| Formula | Symmetry | Theory | Result |
|---|---|---|---|
| monoclinic Sr$_{6}$Sb$_{2}$AsSe | P2$_{1}$/c | r2SCAN+rVV10 | nearest neighbours (Sr–As) 2.99 Å; nearest neighbours (Sr–Se) 3.04 Å; nearest neighbours (Sr–Sb) 3.32 Å |
| orthorhombic CaAgScS$_{3}$ | Cmcm | r2SCAN meta-GGA | nearest neighbours (Ag–S) 2.44 Å; nearest neighbours (Sc–S) 2.64 Å; nearest neighbours (Ca–S) 2.79 Å |